{"formula": "tetragonal BiOCl", "case": "nanosheet, 1 layer", "xc": "rev-vdW-DF2", "ionization energy [eV]": 7.63}
{"formula": "monoclinic AuGa5Te8", "sg": "C2", "case": "neutral Ga-site vacancy (V(Ga)) (site 4 of 4), 56-atom cell, from the pure elements", "xc": "DFT-PBEsol", "energy of formation [eV]": 1.72}
{"formula": "Ti2ZrMoTe8", "sg": "P2/m", "case": "sheet, 1 layer", "xc": "rVV10", "remark": "not the ground state", "magnetization M [μ_B/atom]": 0.11}
{"formula": "orthorhombic La3RhAu", "sg": "Cmcm", "xc": "DFT-PBEsol", "remark": "without LO-TO splitting", "ω_max(Γ) [cm^-1]": 140}
{"formula": "rhombohedral YCd2BiO6", "sg": "R3", "case": "Ti atom occupying a Bi lattice site (Ti(Bi)), 1 in 4", "xc": "DFT-r2SCAN", "substitution energy [eV]": -5.01}
{"formula": "LaZnGa3", "sg": "I4mm", "case": "neutral La-on-Zn antisite, 25-atom cell", "xc": "r2SCAN+SOC", "electronic density of states near the Fermi level (within about 0.4 eV) [states/eV per atom]": 0.317}
{"formula": "tetragonal MgLaRhSi2(1 0 0)", "sg": "I-4m2", "case": "6.2 Å film", "xc": "vdW-DF-cx", "remark": "doubtful: it includes the strain energy of another functional's geometry", "E_surf [J m-2]": 1.75}
{"formula": "monoclinic ordered Mg0.5Hg0.25Zn0.25Se0.5S0.5", "sg": "C2", "xc": "DFT-r2SCAN", "B0 [GPa]": 58}
{"formula": "trigonal Ga5Al3N5P3", "sg": "P3m1", "case": "Si atom occupying a Ga lattice site (Si(Ga)) (site 4 of 5), 1 in 15", "xc": "DFT-r2SCAN", "unit cell dimension a [angstrom]": 3.404, "cell length c [angstrom]": 22.56, "⟨d⟩ from the doped site to its 4 NNs [angstrom]": 2.066, "relative change in mean atomic volume [%]": 0.173}
{"formula": "cubic Bi4Si3O12", "sg": "I-43d", "case": "Sb atom occupying a Bi lattice site (Sb(Bi)), 1 in 8", "xc": "DFT-HSE06", "unit cell dimension a [angstrom]": 10.36, "⟨d⟩ from the doped site to its 3 NNs [angstrom]": 2.016, "relative change in mean atomic volume [%]": 0.031}
{"formula": "tetragonal FePd6In", "sg": "P4/mmm", "case": "Ru atom occupying a Fe lattice site (Ru(Fe)), 1 in 4", "xc": "optPBE-vdW", "remark": "doubtful: it includes the strain energy of another functional's geometry", "substitution energy [eV]": 0.93}
{"formula": "tetragonal CePtSi", "sg": "I41md", "xc": "GAM", "electronic density of states near the Fermi level (within about 0.2 eV) [states/eV per atom]": 3.634}
{"formula": "orthorhombic ordered CdSe0.5S0.5", "sg": "Cmmm", "xc": "DFT-HSE06", "computed band gap Eg [eV]": 1.92}
{"formula": "monoclinic Mg5Ga2", "sg": "C2/c", "xc": "MGGAC", "electronic density of states near the Fermi level (within about 0.4 eV) [states/eV per atom]": 0.274}
{"formula": "PtNi2Sn4", "sg": "R-3m", "case": "(10-11) surface, 10.7 Å film", "xc": "HISS", "remark": "doubtful: it includes the strain energy of another functional's geometry", "E_surf [J m-2]": 1.08}
{"formula": "rhombohedral Zr6AlO", "sg": "R-3", "case": "neutral O-site vacancy (V(O)), 32-atom cell", "xc": "HISS", "electronic density of states near the Fermi level (within about 0.4 eV) [states/eV per atom]": 0.643}
{"formula": "cubic AgS2", "sg": "Pa-3", "case": "neutral S-site vacancy (V(S)), 24-atom cell, S-rich", "xc": "DFT-r2SCAN", "energy of formation [eV]": 1.24}
{"formula": "K3NaOBr2", "sg": "I4mm", "xc": "DFT-PBEsol", "highest Γ-point phonon frequency of the simulation cell [cm^-1]": 351.8}
{"formula": "cubic ordered RbMg0.5Cd0.5F3", "sg": "Fm-3m", "xc": "SevenNet-l3i5 (machine-learned potential)", "remark": "without LO-TO splitting", "ω_max(Γ) [cm^-1]": 471}
{"formula": "tetragonal MnNi2(1 0 1)", "sg": "I41/amd", "case": "10.4 Å film", "xc": "r2SCAN+rVV10", "remark": "doubtful", "spin polarization around the Fermi energy [%]": -56.05}
{"formula": "hexagonal Y6MnAs2", "sg": "P-62m", "xc": "MACE-MPA-0 (machine-learned potential)", "remark": "without LO-TO splitting", "ω_max(Γ) [cm^-1]": 164}
{"formula": "tetragonal SrTiO3", "sg": "I4/mcm", "case": "Mo substituting for Sr, 1 in 8", "xc": "PBEsol+SOC", "remark": "doubtful: the moment doesn't fit the electron count, so bands are partly filled on this k-mesh", "net spin magnetisation per cell [μ_B]": 3.29, "maximum site-projected spin moment [μ_B]": 2.365, "largest magnitude of the atomic orbital moment μL [μ_B]": 0.021}
{"formula": "LaPd5P", "sg": "P4/mmm", "xc": "vdW-DF3-opt1", "electronic density of states near the Fermi level (within about 0.4 eV) [states/eV per atom]": 0.371}
{"formula": "monoclinic In6Ga3BP4As6", "sg": "C2", "xc": "DFT-HSE06", "remark": "doubtful: it includes the strain energy of another functional's geometry", "mixing enthalpy with respect to Imm2 In3Ga2P2As3 and Imm2 In3B2P2As3 [meV/atom]": -0.974}
{"formula": "Ra2MgF6", "sg": "I4/mmm", "xc": "DFT-HSE06", "computed largest eigenvalue gap in the neighborhood of the Fermi level [eV]": 8.499, "computed electronic gap between occupied and empty levels [eV]": 8.499}
{"formula": "Sc5SiTe4", "sg": "I4/m", "xc": "r2SCAN+D3(BJ)-ATM", "electronic density of states near the Fermi level (within about 0.2 eV) [states/eV per atom]": 0.593}
{"formula": "tetragonal Ti3Ru2Fe", "sg": "P4/mmm", "xc": "SCAN+rVV10", "remark": "doubtful: the average over energy may be far from the value at the Fermi level itself, and can even change the other way", "electronic density of states near the Fermi level (within about 0.4 eV) [states/eV per atom]": 0.279}
{"formula": "monoclinic TaOI2", "sg": "C2/m", "case": "nanosheet, 2 layers", "xc": "HISS", "computed direct gap Eg,dir [eV]": 2.371}
{"formula": "A15 Nb3Ge", "xc": "DFT-HSE06", "electronic density of states near the Fermi level (within about 0.4 eV) [states/eV per atom]": 0.907}
{"formula": "Y2PtGa2", "case": "(010) slab, about 8 Å thick (on the ordered crystal's own axes)", "xc": "DFT-PBEsol", "electronic density of states near the Fermi level (within about 0.2 eV) [states/eV per atom]": 0.661}
{"formula": "monoclinic In2MnZr2S6(0 1 0)", "sg": "C2/m", "case": "10.9 Å film", "xc": "HISS", "remark": "not the ground state", "computed band gap Eg [eV]": 1.75}
{"formula": "tetragonal MnFe3PtNi3", "sg": "P4mm", "xc": "DFT-PBEsol", "magnetization M [μ_B/atom]": 1.70}